Calculated properties

## Al-terminated RuAl(100) slab with one Rh atom substituted for Al in its uppermost atomic plane
r2SCAN+rVV10 on rescaled rev-vdW-DF2 geometries results
remark: the same calculation in rev-vdW-DF2 missed its lab check on pure metals
reaction energy ΔE for host + Rh(s) → Rh-substituted host + Al(s): 2.18 eV
segregation energy relative to the equivalent site 5.8 Å below the surface (negative if this site is favored): -0.20 eV

## amorphous In-Ga-Zn-O (In:Ga:Zn = 2:1:3), O atom (bonded to 1 In and 2 Ga; 3.71 Å from the defect) at an O vacancy holding one H (charge +1; as H on metal; the missing O was bonded to 2 In and 1 Ga; nearest metals In at 2.1 Å, In at 2.3 Å, Ga at 2.7 Å, Zn at 3.0 Å and Ga at 3.2 Å)
r2SCAN results
remark: such values missed their lab check; a learned potential made the glass; includes a lasting rearrangement of the glass
¹⁷O quadrupolar coupling constant C_Q: 4.87 MHz
ηQ: 0.22

## amorphous In-Ga oxide (In:Ga = 1:5), nearest metal to an H on metal at an O vacancy holding two H (charge 0)
r2SCAN ΔSCF results
remark: not checked against measurements; a learned potential made the glass; some sites include a lasting rearrangement of the glass
Ga 2p core-level shift (CLS) averaged over 16 Ga sites and referenced to the mean Ga binding energy in the defect-free film: -0.27 eV
minimum Ga 2p core-level binding-energy shift over 16 Ga sites (relative to the Ga mean in the defect-free film): -0.85 eV
Ga 2p BE shift vs. the defect-free film's Ga mean (highest of 16 sites occupied by Ga): 0.27 eV
1-sigma scatter of the Ga 2p core-electron binding energy shift (ΔCEBE) across 16 sites where the atom concerned is gallium: 0.34 eV
Ga 2p core-level binding energy shift relative to the Ga average in the defect-free film, averaged over the 5 sites bonded to 3 O and 1 H: -0.15 eV
Ga 2p core-level binding energy shift relative to the Ga average in the defect-free film, averaged over the 10 sites bonded to 4 O and 1 H: -0.32 eV

## reaction of the OH⁻ anion with Cd(OH)(H2O)2–TeH (model compound for CdTe) that cleaves the Cd–Te linkage in water, 3 further explicit waters, etchant at 1 mol/L, hydrolysis
r2SCAN-D4/SMD//B3LYP-D4 results
remark: this method missed its lab check; the change with temperature is unreliable; the metal has fewer neighbors than in many solids, so may react far more easily than its film; the metal may hold too few waters; ωB97M-V's barriers on metals are below measured ones
log10 of the pseudo-first-order Eyring rate constant per bond in s⁻¹ at 80 °C and 1 mol/L etchant: 4.1

## diamond-cubic Ge, V_Ge–F_i pair, at the measured lattice, charge -3, atom: Ge with 1 F at 1.79 Å and 3 Ge at 2.42 to 2.43 Å, 1.8 Å from the defect
PBEsol ΔSCF on r2SCAN geometries results
remark: such values missed their lab check; one k-point can split like atoms by about 0.3 eV; less sure, as charge may have moved towards the hole
Ge 2p BE shift vs. pristine crystal: -0.02 eV

## hydrogen interstitial (H_i) in amorphous In-Zn oxide with In:Zn = 1:3, 153-atom sample no. 7
HSE06 + transition-state theory with r2SCAN prefactors results
remark: a learned potential made the glass; the activation energy is too high, to judge by measurements
base-10 logarithm of the defect diffusivity in cm²/s at 100 °C in the +1 charge state: -17.5

## the gas-phase ligand exchange Cu(P(CH3)3)(acac) + Zn(C2H5)2 → Cu(P(CH3)3)(C2H5) + Zn(C2H5)(acac), acac: acetylacetonate
PW6B95-D3(BJ)//ωB97X-D3(BJ) results
remark: not checked against measurements
ΔrH(298 K): 6.8 kJ mol⁻¹

## cubic Mo3Si [#223], Ta_i migration
r2SCAN results
Bader charge of Ta in the lowest-energy configuration: 0.88 e
local magnetic moment on Ta in the most stable configuration: 0 μB
ΔV_rel (ground state): 28.4 Å³
closest Ta-Mo contact in the lowest-energy structure: 2.51 Å
closest Ta-Si contact in the lowest-energy structure: 2.70 Å

## CuAl2 [I4/mcm], free-standing 0.75 nm thick (101) film, 12 atomic layers, both faces Al-terminated and cut 0.34 Å above the next Cu layer, with 4.3 N atoms/nm² adsorbed in an ordered layer on the top face
RPBE on rescaled r2SCAN geometries results
remark: partly reconstructed from the ideal cut
DOS(EF) normalised by the number of atoms in the conductor: 0.261 states/(eV atom)

## cubic C [#227], Sn_C–V_C pair, net spin 1 μB at charge +1 and 2 μB at charge 0
HSE06 results
remark: such barriers missed their lab check, and real ones can be far lower
non-radiative hole-capture barrier by Marcus theory, starting from charge state 0: 1.92 eV

## polar orthorhombic (Pca21) Hf0.5Zr0.5O2 with Sr on 6.25% of the cation sites and compensating vacancies on 3.12% of the O sites, clamped to the polar phase's (111) plane at 0% biaxial strain, in its own lowest orientation, one quasi-random Hf15Zr15Sr2O62 cell
r2SCAN+rVV10 results
effective coordination number of O: 3.3
average bond distance of O to its bonded neighbors: 2.134 Å

## Ti_4/NiAl(110) (clean surface), unreacted with the surface
RPBE results
remark: the same calculation in r2SCAN+rVV10 missed its lab check
flat-lying to heaped or upright conversion energy: 1.02 eV

## parallel-aligned GaSe homobilayer with AbbA-BccB stacking order, at -2% biaxial strain, sites lettered from the bottom, anions in capitals
rev-vdW-DF2 with spin-orbit coupling results
remark: not checked against measurements
VBM energy at 0.14 of the way from Γ to K, with the vacuum level above the slab set to zero: -5.743 eV
layer-resolved VBM weight (layer 1, numbered bottom to top): 49 %
layer-resolved VBM weight (layer 2, numbered bottom to top): 51 %
E_CBM(Γ) − E_vac (top side): -3.954 eV
CBM weight on layer 1 from the bottom: 51 %
CBM weight on layer 2 from the bottom: 49 %

## free-standing 1H-MoS2 monolayer with one top-face S monovacancy and a single Br atom on the sheet, where it lands from above
rev-vdW-DF2 on r2SCAN+rVV10 geometries results
total magnetic moment: 1 μB

## 4H-SiC [#186], As_Si–B_Si pair, 4H polytype, charge 0, on the Si site with 4 C at 1.88 to 1.89 Å and the Si site with 4 C at 1.89 to 1.90 Å, atom: C with 1 B at 1.77 Å, 2 Si at 1.90 to 1.91 Å and 1 As at 1.93 Å, 1.8 Å from the defect
r2SCAN ΔSCF results
remark: such values missed their lab check
carbon 1s core-electron binding energy minus its value at the same site in the defect-free lattice: 0.56 eV
ΔEB(C 1s) relative to the perfect-crystal C site average: 0.58 eV
initial-state component of the carbon 1s XPS chemical shift, referenced to the same crystallographic site in the defect-free host: 0.73 eV
core-hole screening component of the carbon 1s XPS chemical shift vs. the same crystallographic site in the defect-free crystal: -0.17 eV

## amorphous In-Ga-Zn-O (In:Ga:Zn = 5:1:3), O atom (bonded to 3 In and 1 Zn; 2.76 Å from the defect) at an O vacancy holding one H (charge -1; as H on metal; the missing O was bonded to 2 In and 2 Zn; nearest metals Zn at 1.7 Å, Zn at 2.0 Å, In at 2.3 Å, In at 2.4 Å and Ga at 3.5 Å)
HSE06 on r2SCAN geometries results
remark: such values missed their lab check; a learned potential made the glass; it may ionize in a larger cell; metals trap two of the electrons, and in HSE06 such forms are almost never as stable as charge +1
¹⁷O quadrupolar coupling constant C_Q: 5.73 MHz